{"formula": "Pb2ZrTiO6", "sg": "R3m", "case": "interstitial Cu", "xc": "DD-RSH-CAM", "(3+/2+) thermodynamic transition level above the valence band edge [eV]": 0.03, "(3+/2+) thermodynamic transition level below the conduction band edge [eV]": 4.33, "(2+/+) thermodynamic transition level above the valence band edge [eV]": 3.01, "(2+/+) thermodynamic transition level below the conduction band edge [eV]": 1.34}
{"formula": "ordered Ga0.75Al0.25N", "sg": "P-43m, no. 215", "case": "Si(Ga) defect", "xc": "r2SCAN with HSE06 band edges", "(+/0) thermodynamic transition level above the valence band edge [eV]": 3.59, "(+/0) thermodynamic transition level below the conduction band edge [eV]": 0.04}
{"formula": "Hf3GeO8", "sg": "I-42m, no. 121", "case": "O(i) defect", "xc": "HSE06", "(2+/+) thermodynamic transition level above the valence band edge [eV]": 0.79, "(2+/+) thermodynamic transition level below the conduction band edge [eV]": 5.59, "(+/0) thermodynamic transition level above the valence band edge [eV]": 0.81, "(+/0) thermodynamic transition level below the conduction band edge [eV]": 5.57, "(0/2-) thermodynamic transition level above the valence band edge [eV]": 2.69, "(0/2-) thermodynamic transition level below the conduction band edge [eV]": 3.70}
{"formula": "BaGe4O9", "sg": "P321, no. 150", "case": "C(O) defect, 6g (0.25, 0.51, 0.33)", "xc": "HSE06", "remark": "further charges may be stable; The perfect crystal gains by a distortion that a defect or a carrier set off in another calculation, so it is probably unstable at 0 K, and these numbers are for the undistorted form", "(-/2-) thermodynamic transition level above the valence band edge [eV]": 4.85, "(-/2-) thermodynamic transition level below the conduction band edge [eV]": 0.41}